DFT results

Task: estimate the DFT-PBE result for Sb on the Ge site (Sb$_{\mathrm{Ge}}$) (next to 3 Ge and 1 Si) in SiGe in Imm2 (biaxially strained by -1% in the (001) plane ({10-10} in parent hexagonal indices), 1 out of 16 replaced).
Answer: substitution energy 0.8 eV

Task: estimate the BLYP result for Ti$_{3}$Se$_{4}$ in P6$_{3}$/m.
Answer: density of states within about 0.4 eV of the Fermi level 0.606 states/eV per atom

Task: estimate the DFT-PBE result for the (100) facet of LaLuS$_{3}$ in P2$_{1}$/m (t$_{film}$ = 6.9 Å).
Answer: surface energy 0.6 J/m2

Q: What does WC give for the (100) facet of Zn$_{4}$Se$_{2}$TeS in I-42m (t$_{film}$ = 11.4 Å) (remark: doubtful: it includes the strain energy of another functional's geometry)?
A: The surface energy is 0.9 J/m2.

Task: estimate the DFT (LDA) result for a two-dimensional crystal of Mg$_{4}$I$_{3}$Br$_{5}$.
Answer: theoretical widest gap near the Fermi level 3.812 eV and theoretical gap between filled and empty levels 3.812 eV

Q: What does PBE+D3(BJ) give for NbMoSe2S2 in P-6m2?
A: The lattice constant a is 3.278 Å and the lattice constant c is 12.36 Å.

Q: What does DFT-r2SCAN give for a (101) thin film of NiFe (roughly 10 Å in thickness, corresponding to a {111} face of the cubic parent)?
A: The work function is 5.0 eV.

Q: What does revPBE give for the (110) surface of TaTiC2 in P4/mmm (6.6 Å film) (remark: doubtful: it includes the strain energy of another functional's geometry)?
A: The surface energy is 1.4 J/m2.